bare Rh(111), surface Rh atom (bonded to 9 Rh, and to Si of the adsorbate; level with the adsorbate-free surface's top heavy atom; one of 2 alike) beside reacted SiBr4 (split into BrSi (on Rh) and 3 × Br (on Rh)), coverage 1.01 per nm² by RPBE ΔSCF on r²SCAN+rVV10 geometries (remark: its lab check passed, but had no case like this; other products may be lower) => Rh 3d5/2 binding energy (referenced to the Fermi level, calibrated to one measured line) 306.95 eV, XPS chemical shift of Rh 3d5/2 from the substrate component -0.27 eV
gas-phase reaction In(vinyl)3 → InH(vinyl)2 + C2H2 by transition-state theory on ωB97M-V//PBE0-D3(BJ) (remark: not checked against measurements) => lg(k∞/s⁻¹) at T = 200 °C -10.5, lg(k∞/s⁻¹) at T = 300 °C -6.1, lg(k∞/s⁻¹) at T = 400 °C -3.0
N on O's site in amorphous InGaZnO4, at an O site originally bonded to Ga at 1.84 Å, Ga at 1.88 Å, Zn at 2.03 Å, Fermi level at the conduction band minimum, against ½N2 and ½O2 by HISS (remark: a learned potential made the glass; not checked against measurements, and a related check on crystals missed; one site in one model) => energy required to form the defect in charge state +1 6.36 eV, energy required to form the defect in charge state -1 3.74 eV
clean RuAl(110) surface, reacted SiCl2 (split into ClSi (on Al and Ru) and Cl (on Al and Ru)), adsorbate coverage of 1.00 per nm² by r²SCAN on r²SCAN+rVV10 geometries (remark: other products may be lower) => work function after adsorption 5.02 eV
h-BN-like AlN with 41.7% Sc substitution on the cation sublattice, layers constrained to be planar, -1% biaxial strain relative to the wurtzite phase's (0001) plane, one Al28Sc20N48 SQS cell by r²SCAN+rVV10 => effective number of nearest neighbors of Al 3.5, average bond length of Al 1.852 Å, effective number of nearest neighbors of Sc 4.2, average bond length of Sc 2.035 Å, effective number of nearest neighbors of N 3.6, average bond length of N 1.913 Å
4H-SiC [P63mc], vacancy of C next to a vacancy of Si, on the hexagonal site of C and the quasi-cubic site of Si, net spin 0 μB at charge -2 and 1 μB at charge -3 by r2SCAN (remark: one charge would lose its carrier to a band; such energies were too low in their lab check) => vertical optical ionization energy, electron to the conduction band, initial charge state -3 0.37 eV, vertical PL energy, valence band hole captured by the defect at q = -3 2.23 eV
MoO2Cl2 adsorption on Si(100)-2×1 with a single Cl on each atom of every dimer, molecularly adsorbed at 0.85 per nm² by RPA@PBEsol//r²SCAN+rVV10 (remark: not checked against measurements; at best metastable, as a reacted form is lower in r2SCAN+rVV10) => Ead (negative values indicate attraction to the surface) -0.27 eV
the reaction CH3CNCH3* → CH3CNCH2* + H* on Ni/Si-terminated NiSi(111) by r²SCAN+rVV10//rev-vdW-DF2 (remark: the same calculation in rev-vdW-DF2 missed its lab check; the surface itself rearranges) => activation energy from the adsorbed reactant 1.28 eV
gaseous GaClBr2, name: dibromochlorogallium by r²SCAN-D4//ωB97X-D3(BJ) (remark: not checked against measurements) => IE_ad 10.33 eV, EA (vertical) 0.74 eV, adiabatic electron affinity (EA_a) 2.09 eV, anion vertical detachment energy 3.23 eV
gaseous BH3(NH3), name: amminetrihydridoboron by binary-encounter-Bethe (BEB) theory on Hartree-Fock orbitals with an ωB97M-V threshold (remark: not checked against measurements) => electron-impact ionisation rate coefficient for Maxwellian electrons at kT = 2 eV 2e-16 m³/s, electron-impact ionisation rate coefficient for Maxwellian electrons at kT = 3 eV 1.6e-15 m³/s, electron-impact ionisation rate coefficient for Maxwellian electrons at kT = 5 eV 1e-14 m³/s, electron-impact ionisation rate coefficient for Maxwellian electrons at kT = 10 eV 4.9e-14 m³/s
O2 molecule at an interstitial site in amorphous InGaZnO with an In:Ga:Zn ratio of 5:1:6, site beside a cavity, triplet O2 when q = 0, no metal–O bond at either end by HSE06 (relaxed in HSE06) (remark: a learned potential made the glass; not checked against measurements, and a related check on crystals missed; one site in one model) => correlation energy U including structural relaxation 0.93 eV
isolated slab with 2 metal-atom layers built from bulk P21/c HfO2 in the (001) orientation, H2O uptake: 2 per 26 Å² per face by r²SCAN+rVV10 (remark: not checked against measurements) => tensile (+) or compressive (−) surface stress along the cell's 5.09 Å axis 0.26 N/m, surface stress σs perpendicular to the 5.09 Å cell vector (negative if compressive) 1.28 N/m, absolute in-plane shear surface stress parallel to the 5.09 Å cell edge 0.51 N/m
gaseous Ir(NMe2), name: (dimethylamido)iridium by ωB97M-V without VV10//ωB97X-D3(BJ) (remark: not checked against measurements) => mean static electronic polarizability volume α′ 13.1 Å3
bare C54 TiSi2(001) surface, reaction Hf(NMe2)4 → Hf(NMe2)3* + NMe2* (Hf(NMe2)4 = tetrakis(dimethylamido)hafnium) at a full inhibitor layer of acetylacetone (enol) (bound by Hacac → C5H7O2* + H*; 2.6 per nm²), 1.57 nm² supercell by optB88-vdW//r²SCAN+rVV10 (remark: not checked against measurements; the slab has a lower form) => adsorbed-product state energy with respect to the isolated reactants 2.22 eV
ZrAu4 [Pnma], r2SCAN-optimized geometry with lattice parameters b < a < c by PBEsol + Boltzmann transport with a constant mean free path (remark: the same calculation in r2SCAN missed its lab check) => Hall carrier concentration nH at 295 K (from the magnitude of the mean RH) 3.19 ×10²² cm⁻³, Hall mobility at 295 K divided by the mean free path in nm 0.928 cm2/V·s
gaseous GeMe2F2, name: difluorodimethylgermane by ωB97X-D3(BJ) => Ge–C interatomic distance (central atom to ligand) 1.925 Å, Ge–F interatomic distance (central atom to ligand) 1.741 Å, θ_C-Ge-C 121 degrees, C–Ge–F valence angle 108 degrees, θ_F-Ge-F 104 degrees
the gas-phase abstraction Ru(dmbd)(CO)3 + H → Ru(CH3C(CH2)C(CH2)CH2)(CO)3 + H2, dmbd: 2,3-dimethylbutadiene by ωB97X-D3(BJ) => Hirshfeld stockholder charge on the first product's ruthenium atom 0.29 e, d(H–H) of the new bond in the second product 0.76 Å, Mayer bond order of the newly formed hydrogen–hydrogen bond in the second product 1.00
tantalum trialuminide (Al3Ta) [I4/mmm], (001) surface plane, outer planes as cut: Al2/AlTa/Al2/AlTa at depths of 0.0/2.1/4.3/6.4 Å, axes: 3.8 × 3.8 × 8.6 Å by r²SCAN+rVV10//rev-vdW-DF2 (remark: not checked against measurements) => vacuum work function 4.33 eV; vs experiment: Al3Ta (phase not stated): work function 3 eV (1500 K, approximate)
pair of neutral C and Lu atoms in vacuum, ΔE = E_pair − ΣE_atom, lowest electronic state identified by scalar-relativistic PBE0 (remark: not checked against measurements) => energy relative to the separated atoms at R = 0.2 Å 6869.8 eV, energy relative to the separated atoms at R = 0.25 Å 4163.6 eV, energy relative to the separated atoms at R = 0.3 Å 2706.1 eV, energy relative to the separated atoms at R = 0.35 Å 1826.7 eV, energy relative to the separated atoms at R = 0.4 Å 1262.2 eV, energy relative to the separated atoms at R = 0.45 Å 893.1 eV
amorphous oxide with a metal composition of In:Ga:Zn = 1:1:2, O atom (bonded to 1 Ga and 2 Zn; 2.95 Å from the defect) at an O vacancy holding one H (charge -1; as H on metal; the missing O was bonded to 2 Ga and 1 Zn; nearest metals In at 1.8 Å, Zn at 2.1 Å, Ga at 2.7 Å, In at 3.0 Å and Ga at 3.1 Å) by r2SCAN (remark: not checked against measurements; a learned potential made the glass; it may ionize in a larger cell; metals trap two of the electrons, and in HSE06 such forms are almost never as stable as charge +1; without the cell's charged background, about 0.2 eV higher per unit of positive charge; with the core hole its sign may differ) => initial-state O 1s binding energy relative to the average for oxygen in the defect-free film -0.07 eV, initial-state O 1s core-level shift (CLS) from the same atom's binding energy in the pristine structure 0.01 eV
HfZrO4 [Pc], interstitial N, polar orthorhombic phase, Hf and Zr in alternate (001) planes, charge +2, spin 1/2, about C1 symmetry, nucleus: O with 1 N at 1.31 Å, 2 Hf at 2.17 to 2.29 Å and 1 Zr at 2.74 Å, 1.31 Å from the atom with the most spin by HSE06 => isotropic hyperfine parameter a for ¹⁷O -18.0 MHz, ¹⁷O axial hyperfine parameter b with A∥ = a + 2b -35.9 MHz, ¹⁷O quadrupolar coupling constant CQ -11.4 MHz, asymmetry parameter η 0.50, spin-up minus spin-down electron count in the atom's Voronoi cell 0.196 electrons, PAW-sphere s spin population of the atom 0.003 electrons
amorphous In-Ga-O with In:Ga = 3:1, Ga atom (neighbours O at 1.94, 1.95, 1.95 and 1.98 Å; H at 1.66 Å; nearest metal In at 2.96 Å; 1.66 Å from the defect) at an O vacancy holding two H (charge 0; as two H on metals; the missing O was bonded to 2 In and 2 Ga; nearest metals Ga at 2.1 Å, In at 2.1 Å, Ga at 2.2 Å, In at 2.5 Å and Ga at 3.3 Å) by HSE06 on r²SCAN geometries (remark: such values missed their lab check; a learned potential made the glass) => C_Q (e²qQ/h) of ⁷¹Ga 22.8 MHz, electric field gradient asymmetry parameter 0.35
amorphous oxide with a metal composition of In:Ga:Zn = 3:1:2, nearest metal to an H on metal at an O vacancy holding one H (charge +1) by LAK ΔSCF on r²SCAN geometries (remark: not checked against measurements; a learned potential made the glass; without the cell's charged background, about 0.2 eV higher per unit of positive charge; some sites aren't minima in HSE06; some sites include a lasting rearrangement of the glass) => In 3d core-level shift (CLS) averaged over 9 In sites and referenced to the mean In binding energy in the defect-free film 0.15 eV, minimum In 3d core-level binding-energy shift over 9 In sites (relative to the In mean in the defect-free film) -0.15 eV, In 3d BE shift vs. the defect-free film's In mean (highest of 9 sites occupied by In) 0.46 eV, average In 3d binding energy of the 6 sites bonded to 4 O and 1 H minus the average for In in the defect-free film 0.14 eV, average In 3d binding energy of the 3 sites bonded to 5 O and 1 H minus the average for In in the defect-free film 0.15 eV
AlN(0001) (0.75 ML NH2 and 0.25 ML NH3 filling the Al top sites) + 6.0 HF adsorbed per nm², reaction HF(g) → HF(surface, split or whole), 1.00 nm² surface cell by RPBE//r²SCAN+rVV10 (remark: not checked against measurements; the polar slab has an unscreened field) => mean energy change of the reaction on going from zero to this coverage -1.66 eV, average reaction energy from 4.0 per nm² to this coverage -1.77 eV